When an O atom (bonded to 1 In and 3 Zn; to 1 In and 4 Zn without the defect; 3.40 Å from the defect) at an O vacancy holding one H (charge -1; as H on metal; the missing O was bonded to 4 Zn; nearest metals Zn at 1.3 Å, Zn at 1.7 Å, Zn at 1.7 Å, Zn at 2.8 Å and In at 3.3 Å) in amorphous In-Zn oxide (In:Zn = 1:3) is calculated with HSE06 on r2SCAN geometries (remark: such values missed their lab check; a learned potential made the glass; it may ionize in a larger cell; metals trap two of the electrons, and in HSE06 such forms are almost never as stable as charge +1; includes a lasting rearrangement of the glass), the C_Q (e²qQ/h) of ¹⁷O is 5.50 MHz.
We ran HSE06 on r2SCAN+rVV10 geometries on rock salt AlN with Cr on 41.7% of the cation sites (stress-free, one quasi-random Al28Cr20N48 cell) (remark: the same calculation in r2SCAN+rVV10 missed its lab check; a structure wasn't relaxed in its final electronic state; an electronic state is unsure; a structure has almost no gap, so the k-mesh may be too coarse; sensitive to the k-mesh or electronic state) and found that its total energy relative to the wurtzite structure is -284.2 meV per formula unit.
When Ru migration by the interstitial mechanism in 4H-SiC [P63mc] (path: the lowest for long-range travel within one plane, charge +2) is calculated with HSE06 (remark: a rival form or path lies close; not checked against measurements), the lowest principal value of the migration dipole tensor, P_saddle − ⟨P_ground⟩ with the ground state averaged over its orientations (positive when it dilates the lattice) is -1.4 eV, the second-largest eigenvalue of the migration dipole tensor P_sad − ⟨Pgs⟩, ground state averaged over its orientations, positive sign for dilation is 8.1 eV and the max. principal value of the migration dipole tensor, transition state minus orientational average of the ground state (> 0 for expansion) is 18.6 eV.
We ran transition-state theory on HSE06-D3(BJ)//r2SCAN+rVV10 on the reaction O-H* + MoCl5 → O-MoCl4* + HCl at a full inhibitor layer of aniline (bound by aniline + OH* → C6H6N* + H2O; 4.2 per nm²) on Cu2O(100) with 5.6 bridging OH per nm² (a model of copper's native oxide) (1.43 nm² cell, gas at 10 Pa) (remark: not checked against measurements; its electronic state is in doubt; the adsorbed precursor is ionized, so this holds only at about one per cell; with estimated vibrations) and found that its log10 of the net turnover frequency in s⁻¹ at 250 °C, neglecting competing reactions is -14.5, its log10 of the net turnover frequency in s⁻¹ at 400 °C, neglecting competing reactions is -11.3 and its log10 of the net turnover frequency in s⁻¹ at 550 °C, neglecting competing reactions is -9.2.
When NO adsorbed on dried amorphous SiO2, with strained, exposed Si and 1.4 free OH per nm² (coverage 0.69 per nm², intact) is calculated with r2SCAN+rVV10 (remark: this method missed its lab check; one small patch, and a learned potential made the glass; the surface is metastable, as it has a lower form), the adsorption energy E_ads (negative = exothermic) is -0.26 eV.
When an In atom (bonded to 6 O; 3.49 Å from the defect) at an O vacancy holding two H (charge +2; as one H on metal and a hydroxyl; the missing O was bonded to 3 Zn; nearest metals Zn at 1.8 Å, Zn at 2.2 Å, Zn at 2.5 Å, Zn at 3.2 Å and In at 3.7 Å) in amorphous InGaZnO4 cooled from the melt at 270 K/ps is calculated with HSE06 on r2SCAN geometries (remark: such values missed their lab check, which had only other elements; a learned potential made the glass), the ¹¹⁵In quadrupolar coupling constant C_Q is 166 MHz.
When an O atom (bonded to 4 Ga; 2.65 Å from the defect) at interstitial H (charge -1; as H on metal; nearest metals Ga at 1.5 Å, Ga at 2.7 Å, Ga at 2.9 Å, Ga at 3.1 Å and Ga at 3.4 Å) in amorphous-phase Ga2O3 is calculated with LAK on r2SCAN geometries (remark: such values missed their lab check; a learned potential made the glass; usually not the lowest form at this charge), the C_Q (e²qQ/h) of ¹⁷O is 1.49 MHz.
When the gas-phase ion-pair formation e⁻ + ZrCl4(NCMe) → ZrCl3(NCMe)⁺ + Cl⁻ + e⁻ (NCMe: acetonitrile) is calculated with r2SCAN-D4//ωB97X-D3(BJ) (remark: not checked against measurements), the 0 K thermochemical threshold energy is 6.95 eV.
We ran LDA on layered hexagonal GaN alloyed with Nd (33.3% of the cation sublattice), flat layers imposed (σ = 0, single SQS configuration, Ga32Nd16N48) (remark: not checked against measurements) and found that its a is 3.548 Å and its lattice parameter c is 5.005 Å.
When the reaction NH2(surface) + HF(g) → F(surface) + NH3(g) on β-Si3N4(0001) terminated by 6.0 NH2 and 6.0 NH per nm², after substitution of 6.0 NH2 per nm² by F (cell area 1.50 nm²) is calculated with rev-vdW-DF2//r2SCAN+rVV10 (remark: not checked against measurements), the integral reaction energy at this coverage, averaged from zero coverage is -0.92 eV and the incremental reaction energy, averaged from 4.0 per nm² up to this coverage is -0.83 eV.
When gaseous COCl2 (name: carbonyl chloride) is calculated with B2GP-PLYP-D3(BJ)//ωB97X-D3(BJ) (remark: not checked against measurements), the EA_ad is 1.26 eV and the anion VDE is 3.49 eV.
When interstitially incorporated Ti in amorphous Ti42C17N41 (atom relaxed after insertion at the largest voids, unweighted mean over sites) is calculated with PBEsol on r2SCAN geometries (remark: the same calculation in r2SCAN missed its lab check; a learned potential made the glass; single hops understate the barrier to diffusion), the smallest single-jump activation barrier is 1.45 eV and the solution energy at the transition state of the lowest-barrier hop (bulk Ti reference) is -1.07 eV.
We ran HSE06 on wurtzite GaN with Fe on 25% of the cation sites (stress-free, one quasi-random Ga36Fe12N48 cell) (remark: not checked against measurements; an electronic state is unsure) and found that its longitudinal sound velocity v33^D is 7.90 km/s.
We ran PBE0-D3(BJ)//ωB97X-D3(BJ) on gaseous TaCpCl4 (name: tetrachloro(cyclopentadienyl)tantalum) (remark: not checked against measurements) and found that its ionization energy without geometry relaxation is 9.56 eV, its adiabatic ionization potential is 9.06 eV, its EA_vert is 2.02 eV, its EA_ad is 2.26 eV and its anion VDE is 2.45 eV.
We ran PBEsol on In 5-atom cluster on dimerized Si(100)-(2×1) carrying a single H on every dimer atom (minimum-energy configuration found, non-reacted with the surface) (remark: the same calculation in r2SCAN+rVV10 missed its lab check; a larger cell may hold a lower, longer shape; rests on an intact structure that is metastable against reacting with the surface; the flat form isn't level) and found that its per-atom dissociation energy of the supported cluster into isolated adatoms is 0.34 eV, its energy required to detach a single atom from the cluster onto the bare surface as an isolated adatom is 0.46 eV, its per-atom atomization energy of the supported cluster, to free atoms and the bare surface is 1.78 eV and its fragmentation energy into adsorbed clusters of 3 and 2 atoms is 0.81 eV.
We ran r2SCAN+rVV10 on antipolar orthorhombic (Pbca) HfO2 doped with 6.25 cat.% Ca, charge-compensated by oxygen vacancies on 3.12% of the O sites (σ = 0, single SQS configuration, Hf30Ca2O62) (remark: not checked against measurements) and found that its pseudocubic short-axis length is 4.992 Å, its intermediate pseudocubic lattice parameter is 5.087 Å and its longest edge of the pseudocubic cell is 5.237 Å.
We ran scalar-relativistic r2SCAN on an isolated pair of neutral P and Ti atoms (lowest electronic state found, relative to the separate atoms) (remark: not checked against measurements; r2SCAN's free Ti atom has a configuration that isn't the lowest in CCSD(T)) and found that its interaction energy at a separation of 1.4 Å is 10.03 eV, its interaction energy at a separation of 1.5 Å is 5.519 eV, its interaction energy at a separation of 1.6 Å is 2.082 eV, its interaction energy at a separation of 1.8 Å is -1.635 eV and its interaction energy at a separation of 2 Å is -2.821 eV.
We ran PBEsol (partly with r2SCAN force constants) + T-matrix and Boltzmann transport on interstitial Fe in zinc-blende Ge0.5Si0.5 (ordered structure, neutral defect with 2 unpaired electrons, defect concentration 1×10²⁰ cm⁻³, T = 300 K, RTA) (remark: the same calculation in r2SCAN missed its lab check; leaves out scattering by the defect's spin or reorientation; from a small supercell, whose images affect the defect strongly; the real, disordered material conducts heat much less well) and found that its 50% accumulation frequency of the lattice thermal conductivity is 1.6 THz and its phonon MFP Λ at κ_cum/κL = 50% is 800 nm.
We ran harmonic transition-state theory on rev-vdW-DF2 on the reaction Rh(C2H4)2(acac)* + O* → Rh(C2H4)2* + CH3C(O)2CHC(CH3)O* on Rh(111) (acac: acetylacetonate) (remark: this method missed its lab check on barriers; only an estimate, as no saddle converged) and found that its log₁₀(k1/s⁻¹), forward step, per site with θ = 1 for each adsorbed reactant, T = 200 °C is -2.5, its log₁₀(k1/s⁻¹), forward step, per site with θ = 1 for each adsorbed reactant, T = 300 °C is 0.5, its log₁₀(k1/s⁻¹), forward step, per site with θ = 1 for each adsorbed reactant, T = 400 °C is 2.5 and its log10(k_rev/s⁻¹) at 300 °C, per site at unit coverages is 6.2.
We ran optB88-vdW//rev-vdW-DF2 on the reaction MoOCl4* → MoCl4* + O* on Mo(321) precovered with 10.8 H per nm² (1.11 nm² cell) (remark: the same calculation in rev-vdW-DF2 missed its lab check on clean surfaces' barriers; the barrier may be too high, as the path starts above the reactants' lowest state; the layer rearranges into a higher form than its reference, and a lower one may exist; further bonds break past the saddle) and found that its ETS relative to the gas-phase reactant is -4.61 eV.
We ran HISS on an O vacancy holding one H in amorphous In-Zn oxide (In:Zn = 1:1) (remark: a learned potential made the glass; not checked against measurements; only 9 of 21 sites gave a value; in r2SCAN it would probably ionise first at some sites) and found that its σ of the lowest single-hop Em over sites (H transfer from metal to metal, charge +1) is 0.55 eV.
We ran ωB97M-V//ωB97X-D3(BJ) on the gas-phase dissociative ionization e⁻ + Ir(hfac) → Ir + hfac⁺ (rearranged) + 2 e⁻ (hfac: hexafluoroacetylacetonato) (remark: not checked against measurements; includes a large, rough spin-orbit shift) and found that its 0 K thermochemical threshold energy is 13.33 eV.
We ran r2SCAN on two CsCl-type NiAl(110) electrodes joined by 6.9 F atoms per nm² (stack given from the bottom upwards, close-packed rows aligned) (remark: this method missed its lab check; an idealized interface; a lower structure may exist) and found that its work of separation for the easiest cleavage plane is 2.00 J/m2.
When an interstitial K solute atom in amorphous Si:H with c_H = 10 at.% (charge state +1, EF at midgap, averaged over the lowest-energy site of each cell) is calculated with r2SCAN (remark: not checked against measurements; a learned potential made the glass; the glass settled further in some cells), the insertion energy relative to bulk K is -1.42 eV and the incorporation energy relative to an isolated K atom is -2.27 eV.
We ran PBEsol on O segregant at the N-terminated Ir(111)/TiN(111) coincidence interface (one solute atom per 1.02 nm², with TiN strained 0.8% and 0.8% to fit a 16:13 surface-cell match at 13.9° rotation) (remark: the same calculation in r2SCAN missed its lab check; an idealized interface, with no sites tried inside the TiN) and found that its Rice-Wang ΔW_sep per solute, solute retained on the cleaved TiN surface (< 0 embrittling) is 0.11 eV.
We ran r2SCAN+rVV10//rev-vdW-DF2 on the reaction CH2NH* → CH2* + NH* on Al-terminated θ-CuAl2(001) (remark: the same calculation in rev-vdW-DF2 missed its lab check) and found that its forward barrier Ea,fwd, referenced to the adsorbed reactant is 1.59 eV and its ETS relative to the gas-phase reactant is -1.26 eV.
When the gas-phase reaction Al(iPr-amd)(CH3)2 → Al(CH3CH(CH3)NC(CH3)NCHCH3)(CH3)2 + CH3 (iPr-amd: N,N'-diisopropylacetamidinate) is calculated with a collision-limit estimate on r2SCAN-D4//PBE0-D3(BJ) with Lindemann falloff (remark: not checked against measurements), the log10 of an upper bound on the rate constant in s⁻¹ at 300 °C, in 100 Pa of N2 is -5.9.
We ran r2SCAN with semicore states on a Ga atom (bonded to 4 O at 1.79 to 1.91 Å) in amorphous In-Ga-Zn-O (In:Ga:Zn = 1:3:2) (no defects, quench #1) (remark: such values missed their lab check; a learned potential made the glass) and found that its gallium-71 quadrupolar coupling C_Q is 18.2 MHz.
We ran HSE06-D3(BJ)//r2SCAN+rVV10 on the reaction Cu* + 2 Cl* + 2 PMe3(g) → Cu vacancy + CuCl2(PMe3)2(g) at a top Cu atom (originally bonded to 4 Cl) on (001) facet of CuCl2 (cell area 1.67 nm²) (remark: not checked against measurements; a lower magnetic state may exist; its electronic state is in doubt) and found that its ΔE_rxn per atom removed (overall reaction) is 0.72 eV.
We ran ωB97M-V/SMD//B3LYP-D4 with no outer waters on the aqueous conversion of [Cd(C3H2O4)(H2O)6] (distorted capped trigonal prismatic, singlet, ligand bound by 1 carboxyl O) to [Cd(C3H2O4)(H2O)5] (octahedral, singlet, ligand bound by 1 carboxyl O) (balanced by liquid water; ligand, in any protonation state: malonate) (remark: not checked against measurements) and found that its standard Gibbs free energy change at 25 °C is -8.3 kJ/mol.
When the gas-phase reaction MoI4 + SiH4 → MoHI3 + SiH3I is calculated with PBE0-D3(BJ) (remark: not checked against measurements), the molar enthalpy of reaction, Δ_rH_m, at 298 K is 58.0 kJ/mol and the entropy of reaction, ΔS_rxn (T = 298 K, P = 1 bar) is 41 J/(mol K).
When the gas-phase dissociative ionization e⁻ + SiCl3(NHMe) → SiCl3⁺ + NHMe + 2 e⁻ is calculated with PBE0-D3(BJ)//ωB97X-D3(BJ) (remark: not checked against measurements), the 0 K thermochemical threshold energy is 12.18 eV.